{"formula": "tetragonal In2SnF4", "sg": "I4/mmm, no. 139", "xc": "LDA", "elastic tensor component C33 [GPa]": 52.33, "elastic tensor component C44 [GPa]": 22.46, "Poisson's ratio νH in the Hill approximation": 0.308}
{"formula": "rhombohedral TiMo6", "sg": "R-3m, no. 166", "xc": "PBEsol", "elastic tensor component C33 [GPa]": 372.9, "elastic tensor component C44 [GPa]": 132.7, "Poisson's ratio νH in the Hill approximation": 0.309, "longitudinal sound velocity vl (polycrystalline) [km/s]": 6.463, "isotropic aggregate VS [km/s]": 3.401, "Debye temperature from elastic constants [K]": 456.2}
{"formula": "tetragonal Hf4CoAl", "sg": "I422, no. 97", "xc": "PBEsol", "elastic tensor component C33 [GPa]": 164.9, "elastic tensor component C44 [GPa]": 36.89, "Poisson's ratio νH in the Hill approximation": 0.388, "longitudinal sound velocity vl (polycrystalline) [km/s]": 3.774, "isotropic aggregate VS [km/s]": 1.613, "Debye temperature from elastic constants [K]": 205.8}
{"formula": "tetragonal Mg5PdSn", "sg": "P4/mmm, no. 123", "xc": "SG4", "elastic tensor component C33 [GPa]": 82.00, "elastic tensor component C44 [GPa]": 38.45, "Poisson's ratio νH in the Hill approximation": 0.250, "longitudinal sound velocity vl (polycrystalline) [km/s]": 5.010, "isotropic aggregate VS [km/s]": 2.893, "Debye temperature from elastic constants [K]": 346.9}
{"formula": "tetragonal Bi2O2Se", "sg": "I4/mmm, no. 139", "xc": "PBEsol", "elastic tensor component C33 [GPa]": 126.6, "elastic tensor component C44 [GPa]": 18.58, "Poisson's ratio νH in the Hill approximation": 0.326, "longitudinal sound velocity vl (polycrystalline) [km/s]": 3.724, "isotropic aggregate VS [km/s]": 1.891, "Debye temperature from elastic constants [K]": 239.7, "experiment": "Poisson's ratio 0.36, longitudinal speed of sound 3541 m/s, or 3.541 km/s, transverse speed of sound 1637 m/s"}
{"formula": "tetragonal BaPdZn2Si", "sg": "I4mm, no. 107", "xc": "PBEsol", "elastic tensor component C33 [GPa]": 112.8, "elastic tensor component C44 [GPa]": 35.84, "Poisson's ratio νH in the Hill approximation": 0.339, "longitudinal sound velocity vl (polycrystalline) [km/s]": 4.037, "isotropic aggregate VS [km/s]": 1.993, "Debye temperature from elastic constants [K]": 245.5}
{"formula": "tetragonal La2RuAgC", "sg": "P4/mmm, no. 123", "xc": "vdW-DF2", "elastic tensor component C33 [GPa]": 257.8, "elastic tensor component C44 [GPa]": 14.75, "Poisson's ratio νH in the Hill approximation": 0.326, "longitudinal sound velocity vl (polycrystalline) [km/s]": 4.225, "isotropic aggregate VS [km/s]": 2.145, "Debye temperature from elastic constants [K]": 247.5}
{"formula": "Ca2Pt3Cu", "sg": "R-3m", "xc": "PBEsol", "elastic tensor component C33 [GPa]": 212.6, "elastic tensor component C44 [GPa]": 44.02, "Drude plasma energy ħω_p averaged over directions [eV]": 4.327, "ωp (basal plane) [eV]": 4.406, "intraband plasma energy for polarisation parallel to the c axis [eV]": 4.163, "ρ0λ averaged over transport directions [10⁻¹⁶ Ω m²]": 13.54}
{"formula": "tetragonal ZrNbSi2As2", "sg": "P4mm, no. 99", "xc": "PBEsol", "elastic tensor component C33 [GPa]": 295.0, "elastic tensor component C44 [GPa]": 86.10, "Drude plasma energy ħω_p averaged over directions [eV]": 3.562, "ωp (basal plane) [eV]": 4.117, "intraband plasma energy for polarisation parallel to the c axis [eV]": 2.040, "ρ0λ averaged over transport directions [10⁻¹⁶ Ω m²]": 23.34}
{"formula": "Nb2BAs", "sg": "P63/mmc", "xc": "HISS", "elastic tensor component C33 [GPa]": 416.5, "elastic tensor component C44 [GPa]": 215.4, "Poisson's ratio νH in the Hill approximation": 0.227, "longitudinal sound velocity vl (polycrystalline) [km/s]": 7.331, "isotropic aggregate VS [km/s]": 4.358, "Debye temperature from elastic constants [K]": 588.9}
{"formula": "trigonal CsHgBiF6", "sg": "P312, no. 149", "xc": "HSE06", "elastic tensor component C33 [GPa]": 16.97, "elastic tensor component C44 [GPa]": 7.43, "Poisson's ratio νH in the Hill approximation": 0.356, "longitudinal sound velocity vl (polycrystalline) [km/s]": 2.383, "isotropic aggregate VS [km/s]": 1.126, "Debye temperature from elastic constants [K]": 131.2}
{"formula": "ZrAlN2", "sg": "I41/amd", "xc": "PBEsol", "elastic tensor component C33 [GPa]": 547.3, "elastic tensor component C44 [GPa]": 154.2, "Poisson's ratio νH in the Hill approximation": 0.236, "longitudinal sound velocity vl (polycrystalline) [km/s]": 8.954, "isotropic aggregate VS [km/s]": 5.266, "Debye temperature from elastic constants [K]": 796.9}
{"formula": "trigonal Li2SrO2", "sg": "P-3m1, no. 164", "xc": "PBEsol+D3", "elastic tensor component C33 [GPa]": 200.2, "elastic tensor component C44 [GPa]": 73.24, "Poisson's ratio νH in the Hill approximation": 0.221, "longitudinal sound velocity vl (polycrystalline) [km/s]": 6.726, "isotropic aggregate VS [km/s]": 4.025, "Debye temperature from elastic constants [K]": 584.5}
{"formula": "tetragonal RbLiSe", "sg": "P4/nmm, no. 129", "xc": "PBEsol", "elastic tensor component C33 [GPa]": 35.48, "elastic tensor component C44 [GPa]": 11.42, "Poisson's ratio νH in the Hill approximation": 0.249, "longitudinal sound velocity vl (polycrystalline) [km/s]": 3.419, "isotropic aggregate VS [km/s]": 1.978, "Debye temperature from elastic constants [K]": 221.2}
{"formula": "rhombohedral K3RbBeSb2", "sg": "R3m, no. 160", "xc": "PBEsol", "elastic tensor component C33 [GPa]": 36.67, "elastic tensor component C44 [GPa]": 3.31, "Poisson's ratio νH in the Hill approximation": 0.310, "longitudinal sound velocity vl (polycrystalline) [km/s]": 2.852, "isotropic aggregate VS [km/s]": 1.497, "Debye temperature from elastic constants [K]": 145.4}
{"formula": "tetragonal RbK4CuO2Te", "sg": "P4/mmm, no. 123", "xc": "PBEsol", "elastic tensor component C33 [GPa]": 52.48, "elastic tensor component C44 [GPa]": 6.90, "Poisson's ratio νH in the Hill approximation": 0.301, "longitudinal sound velocity vl (polycrystalline) [km/s]": 3.627, "isotropic aggregate VS [km/s]": 1.935, "Debye temperature from elastic constants [K]": 209.8}
{"formula": "trigonal MgRh2O6", "sg": "P-31m, no. 162", "xc": "HSE06", "elastic tensor component C33 [GPa]": 150.1, "elastic tensor component C44 [GPa]": 78.86, "Poisson's ratio νH in the Hill approximation": 0.287, "longitudinal sound velocity vl (polycrystalline) [km/s]": 6.313, "isotropic aggregate VS [km/s]": 3.448, "Debye temperature from elastic constants [K]": 523.1}
{"formula": "KNaCdTe2", "sg": "I-4m2", "xc": "LDA", "elastic tensor component C33 [GPa]": 43.82, "elastic tensor component C44 [GPa]": 1.37, "Poisson's ratio νH in the Hill approximation": 0.381}
{"formula": "tetragonal Cs2PbCl5Br", "sg": "I4mm, no. 107", "xc": "PBEsol", "elastic tensor component C33 [GPa]": 16.03, "elastic tensor component C44 [GPa]": 7.32, "Poisson's ratio νH in the Hill approximation": 0.272, "longitudinal sound velocity vl (polycrystalline) [km/s]": 2.109, "isotropic aggregate VS [km/s]": 1.181, "Debye temperature from elastic constants [K]": 122.8}
{"formula": "Cd2In3GaO8", "sg": "R-3m", "xc": "PBEsol", "elastic tensor component C33 [GPa]": 219.8, "elastic tensor component C44 [GPa]": 43.42, "Poisson's ratio νH in the Hill approximation": 0.351, "longitudinal sound velocity vl (polycrystalline) [km/s]": 5.524, "isotropic aggregate VS [km/s]": 2.650, "Debye temperature from elastic constants [K]": 375.1}
{"formula": "hexagonal Y3CdAl3Ge2", "sg": "P-62m, no. 189", "xc": "PBEsol", "elastic tensor component C33 [GPa]": 143.6, "elastic tensor component C44 [GPa]": 59.12, "Poisson's ratio νH in the Hill approximation": 0.282, "longitudinal sound velocity vl (polycrystalline) [km/s]": 5.040, "isotropic aggregate VS [km/s]": 2.776, "Debye temperature from elastic constants [K]": 337.2}
{"formula": "tetragonal V4Cr", "sg": "I4/m, no. 87", "xc": "r²SCAN", "elastic tensor component C33 [GPa]": 320.1, "elastic tensor component C44 [GPa]": 12.06, "Poisson's ratio νH in the Hill approximation": 0.424, "longitudinal sound velocity vl (polycrystalline) [km/s]": 6.155, "isotropic aggregate VS [km/s]": 2.237, "Debye temperature from elastic constants [K]": 323.2}
{"formula": "tetragonal SnSi7C8", "sg": "P-4m2, no. 115", "xc": "PBEsol", "elastic tensor component C33 [GPa]": 357.6, "elastic tensor component C44 [GPa]": 207.5, "Poisson's ratio νH in the Hill approximation": 0.187, "Vickers hardness predicted by an empirical model [GPa]": 24.95, "longitudinal sound velocity vl (polycrystalline) [km/s]": 10.49, "isotropic aggregate VS [km/s]": 6.509}
{"formula": "hexagonal YScCS", "sg": "P-6m2, no. 187", "xc": "PBEsol", "elastic tensor component C33 [GPa]": 255.8, "elastic tensor component C44 [GPa]": 84.76, "Poisson's ratio νH in the Hill approximation": 0.223, "longitudinal sound velocity vl (polycrystalline) [km/s]": 7.248, "isotropic aggregate VS [km/s]": 4.330, "Debye temperature from elastic constants [K]": 558.0}